Simulation summary

AgPd7Al (Imm2) was studied in r2SCAN, where its average volume per atom equals 15.0 A^3/atom.
Pb5CdS6 (P-3m1) was studied in PET-MAD-S 1.6 (machine-learned potential), where its average volume per atom equals 25.6 A^3/atom.
Within PBEsol, Ru4FeAl5 (P4/mmm) is found to have an average volume per atom of 12.9 A^3/atom.
SbSe2 (P-1) was studied in r2SCAN+D3(BJ), where its average volume per atom equals 28.2 A^3/atom.
Within SCAN+rVV10, Li3AgLu4Te8 (P-3m1) is found to have an average volume per atom of 27.2 A^3/atom.
Within SevenNet-0 (machine-learned potential), CdAlAsS (R3m) is found to have an average volume per atom of 24.4 A^3/atom.
Within r2SCAN, Y2PtTe (R3m) is found to have an average volume per atom of 27.4 A^3/atom.
Within PBEsol, FeRh4AuGa2 (P4/mmm) is found to have an average volume per atom of 13.8 A^3/atom.
Zr5TiPt4Ni2 (Pm) was studied in r2SCAN, where its average volume per atom equals 17.8 A^3/atom.
Within HSE06, Ba2HgO2Br2 (C2/m) is found to have an average volume per atom of 26.8 A^3/atom.
TiCo3Ni5 (Imm2) was studied in SevenNet-0 (machine-learned potential), where its average volume per atom equals 11.1 A^3/atom.
NaPSe3 (C2/m) was studied in HSE06, where its average volume per atom equals 27.5 A^3/atom.